[r²SCAN] Ru5 Sc6 Sn1 [Immm, orthorhombic]: volume = 17.2 Å3/atom